Calculated properties

When Ge$_{4}$La$_{3}$Mg$_{7}$ (C2/m) is calculated with DFT-r2SCAN, the resistivity times mean free path along worst axis is 64.4 ×10⁻¹⁶ Ω m².

When HfPdTi (I4mm) is calculated with DFT-r2SCAN, the absorption of a small sphere in water (400 to 700 nm) is 14 μm²/μm³ and the absorption of a small sphere in water (700 to 1350 nm) is 3.9 μm²/μm³.

We ran DFT-r2SCAN on Mn4Zn2CN (P-3m1) and found that its elastic constant (C11) is 242 GPa, its elastic constant (C12) is 48.5 GPa, its elastic constant (C13) is 54.3 GPa, its elastic constant (C33) is 233 GPa, its elastic constant (C44) is 84.3 GPa and its elastic constant (C14) is -3.0 GPa.

When Ge$_{4}$SeTe$_{3}$ (R3m) is calculated with r2SCAN+rVV10 shifted to the HSE06 gap, the refractive index at long wavelengths is 5.83, the electronic permittivity is 34.0, the refractive index at 589 nm is 4.81, the birefringence at long wavelengths is 0.471, the birefringence at 589 nm is 0.502 and the onset of direct absorption at 1 per μm is 0.57 eV.

We ran DFT-r2SCAN on AlIrRh$_{2}$ (I4/mmm) and found that its plasma frequency is 3.39 eV, its rms Fermi velocity is 3.60 ×10⁵ m/s, its resistivity times mean free path is 17.9 ×10⁻¹⁶ Ω m², its lowest plasma frequency is 3.38 eV, its highest plasma frequency is 3.41 eV and its resistivity times mean free path along best axis is 17.4 ×10⁻¹⁶ Ω m².

We ran DFT-r2SCAN on BiLa$_{2}$Rh$_{4}$Sb$_{3}$ (P$\bar{4}$m2) and found that its magnetisation is 0.049 T and its spin polarisation at Fermi level is 0.0 %.

When Cs2ZnMnF6 (Fm-3m) is calculated with r2SCAN+U, the electron density of states mass is 0.47 m_e, the effective density of conduction states at 300 K is 8e+18 per cm³, the distance to the next conduction band of its spin is 1.34 eV, the hole mass is 1.6 m_e, the hole density of states mass is 3.1 m_e and the effective density of valence states at 300 K is 1.3e+20 per cm³.

When Al$_{4}$Ir$_{2}$LaRu (R$\bar{3}$m) is calculated with DFT-r2SCAN, the mean Bader charge (La) is 1.45 e, the mean Bader charge (Ru) is -1.99 e, the mean Bader charge (Ir) is -3.29 e and the mean Bader charge (Al) is 1.78 e.